Simulation summary

## a-SiO2 surface at a coverage of 4.1 OH/nm², band of the bend of CH bonded to two C and Ru (mixed with the C-C stretch of CH bonded to two C and Ru; the 2nd highest in wavenumber of 3 such; 3 modes per cell) at the reacting site before the step O-H* + O-Ru(EtCp)* → (O)2Ru* + EtCpH (earlier: Ru(EtCp)(dmpd) binds at O-H and loses dmpd as Hdmpd; dmpd = 2,4-dimethylpentadienyl), computational cell 1.5 nm² in area
r²SCAN+rVV10 results
remark: not checked against measurements; one small patch, and a learned potential made the glass
integrated IR absorption intensity per cell, polarised along the surface normal: 29 km/mol